DFT results

| formula | space group | system | functional | result |
|---|---|---|---|---|
| Ba24Ca24Mg23Si3P46 | Cm, No. 8 | - | LAK | volume per atom 26.9 Å³ per atom |
| SrLa2Cu2O7 | I4mm | neutral O vacancy | r²SCAN | ΔM_tot per vacancy 0.04 μB |
| KSr2YTe4 | Cmmm | neutral Te vacancy | r²SCAN+rVV10 | ΔM_tot per vacancy 0.00 μB |
| Ge11Si5O32 | Cmmm, No. 65 | - | r²SCAN | energy gain upon hole self-trapping 0.06 eV; hole polaron level depth (ε_pol − E_VBM) 0.49 eV |